Computed values

MoSe2, doped with 10^19.3 cm⁻³ Nb, grown at 800 °C with anion share 0.3 by VASP (PBEsol) (remark: an upper limit) => log10 of the number of compensating elementary charges per cm³ 12
Cu2O grown at 630 °C (anion share 1) with Li at a doping level of 10^15.1 cm⁻³ by HSE06 defect energies in mass-action equilibrium (remark: an upper limit) => log10 of the number of compensating elementary charges per cm³ 12
GaAs, doped with 10^16.85 cm⁻³ Mg, grown at 580 °C with anion share 0.5 and 10^−1 bar of hydrogen, annealed at 550 °C by VASP (PBEsol with hybrid band edges) (remark: an upper limit) => log10 of the number of compensating elementary charges per cm³ 12
gallium-doped germanium grown at 900 °C with a dopant concentration of 10^19.8 cm⁻³ by VASP (PBEsol) (remark: an upper limit) => log10 of the number of compensating elementary charges per cm³ 12
ZnTe, doped with 10^16.9 cm⁻³ Cu, grown at 520 °C with anion share 1 by VASP (PBEsol) (remark: an upper limit) => log10 of the number of compensating elementary charges per cm³ 12
WS2 grown at 1100 °C (anion share 0.7) with Nb at a doping level of 10^20.7 cm⁻³ by our DFT code (r²SCAN) (remark: an upper limit) => log10 of the number of compensating elementary charges per cm³ 12
WSe2 grown at 600 °C (anion share 0.15) with Nb at a doping level of 10^20.7 cm⁻³ by VASP (PBEsol with hybrid band edges) (remark: an upper limit) => log10 of the number of compensating elementary charges per cm³ 12
GaAs grown at 1000 °C (anion share 0.2) with Zn at a doping level of 10^19.12 cm⁻³ by our DFT code (r²SCAN) (remark: an upper limit) => log10 of the number of compensating elementary charges per cm³ 12
ZnO, doped with 10^18.3 cm⁻³ Li, grown at 700 °C with anion share 1 by VASP (PBEsol) (remark: an upper limit) => log10 of the number of compensating elementary charges per cm³ 12
GaP grown at 650 °C (anion share 0.5) with Zn at a doping level of 10^17.24 cm⁻³ by HSE (33% exact exchange) defect energies in mass action (remark: an upper limit) => log10 of the number of compensating elementary charges per cm³ 12
as-grown diamond (C) with 10^19.65 cm⁻³ B doping (growth temperature 1700 °C) by VASP (PBEsol) (remark: an upper limit) => log10 of the number of compensating elementary charges per cm³ 12
4H-SiC, doped with 10^17.4 cm⁻³ Al, grown at 1525 °C with anion share 1 by our DFT code (r²SCAN) (remark: an upper limit) => log10 of the number of compensating elementary charges per cm³ 12
SnS, doped with 10^19.11 cm⁻³ Na, grown at 390 °C with anion share 1 by our DFT code (r²SCAN) (remark: an upper limit) => log10 of the number of compensating elementary charges per cm³ 12
CuGaS2, doped with 10^19.6 cm⁻³ Be, grown at 825 °C with anion share 1 and copper share 1 by our DFT code (r²SCAN) => log10 of the number of compensating elementary charges per cm³ 16.76, solute supersaturation Δμ -0.369 eV
beryllium-doped GaAs with a dopant concentration of 10^18.2 cm⁻³, annealed at 400 °C after growth at 550 °C, an anion share of 0.55 and a hydrogen partial pressure of 10^−1 bar by HSE (33% exact exchange) defect energies in mass action (remark: an upper limit) => log10 of the number of compensating elementary charges per cm³ 12
crystal of CuAlS2 grown at anion share 1, copper share 1 and a temperature of 800 °C, with magnesium doping of 10^15 per cm³ by VASP (PBEsol with hybrid band edges) => log10 of the number of compensating elementary charges per cm³ 18.31, solute supersaturation Δμ -1.17 eV
GaSb, doped with 10^17.3 cm⁻³ Be, grown at 500 °C with anion share 0.2 by our DFT code (r²SCAN) (remark: an upper limit) => log10 of the number of compensating elementary charges per cm³ 12
solid solution of 5% Ge in Si grown at 700 °C and containing 10^18.5 Ga dopant atoms per cm³ by VASP (PBEsol) (remark: an upper limit) => log10 of the number of compensating elementary charges per cm³ 12
MoS2 grown at 700 °C (anion share 0) with Nb at a doping level of 10^19.5 cm⁻³ by VASP (PBEsol) (remark: an upper limit) => log10 of the number of compensating elementary charges per cm³ 12
sodium-doped SnSe with a dopant concentration of 10^18.15 cm⁻³, annealed at 275 °C after growth at 325 °C, an anion share of 1 and a hydrogen partial pressure of 10^−2.5 bar by VASP (PBEsol) (remark: an upper limit) => log10 of the number of compensating elementary charges per cm³ 12
SnO grown at 400 °C (anion share 1) with Li at a doping level of 10^17.5 cm⁻³ by VASP (PBEsol) (remark: an upper limit) => log10 of the number of compensating elementary charges per cm³ 12
GaP grown at 600 °C (anion share 0.7) with Zn at a doping level of 10^15.5 cm⁻³ by VASP (PBEsol) (remark: an upper limit) => log10 of the number of compensating elementary charges per cm³ 12
GaSb, doped with 10^18.83 cm⁻³ Zn, grown at 400 °C with anion share 0.6 and 10^−1 bar of hydrogen, annealed at 400 °C by HSE (33% exact exchange) defect energies in mass action (remark: an upper limit) => log10 of the number of compensating elementary charges per cm³ 12
AlSb grown at 520 °C (anion share 0.6) with Zn at a doping level of 10^18.5 cm⁻³ by our DFT code (r²SCAN) (remark: an upper limit) => log10 of the number of compensating elementary charges per cm³ 12
675 °C-annealed MoS2 with a WS2 content of 25% and tantalum doping of 10^18.5 cm⁻³ (growth conditions: 1100 °C, anion share 0.6, 10^−4 bar hydrogen) by our DFT code (r²SCAN) (remark: hydrogen from H2 or its compound with the anion, whichever gives it the lower chemical potential; an upper limit) => log10 of the number of compensating elementary charges per cm³ 12
17% WSe2-alloyed WS2:Nb (N_Nb = 10^20.49 cm⁻³, T_growth = 1000 °C, anion share = 0.9) by VASP (PBEsol with hybrid band edges) (remark: an upper limit) => log10 of the number of compensating elementary charges per cm³ 12
CuGaSe2, doped with 10^16.2 cm⁻³ Zn, grown at 580 °C with anion share 1 and copper share 1 by HSE (33% exact exchange) defect energies with mass action => log10 of the number of compensating elementary charges per cm³ 15.68, solute supersaturation Δμ -0.772 eV
solid solution of 10% Si in Ge grown at 900 °C and containing 10^19.92 Ga dopant atoms per cm³ by VASP (PBEsol) (remark: an upper limit) => log10 of the number of compensating elementary charges per cm³ 12
Ga-doped 4H-SiC (10^18 cm⁻³) grown at 1400 °C with an anion share of 1 by VASP (PBEsol) (remark: an upper limit) => log10 of the number of compensating elementary charges per cm³ 12
cubic BN, doped with 10^18.8 cm⁻³ Be, grown at 1700 °C with anion share 1 by VASP (PBEsol) (remark: an upper limit) => log10 of the number of compensating elementary charges per cm³ 12
400 °C-annealed InAs with a GaAs content of 47% and zinc doping of 10^16.1 cm⁻³ (growth conditions: 750 °C, anion share 0.2, 10^−1 bar hydrogen) by HSE (33% exact exchange) defect energies with PBEsol corrections in mass action (remark: an upper limit) => log10 of the number of compensating elementary charges per cm³ 12
CuBr, doped with 10^20.5 cm⁻³ Li, grown at 100 °C with anion share 1 by HSE (33% exact exchange) defect energies in mass action (remark: an upper limit) => log10 of the number of compensating elementary charges per cm³ 12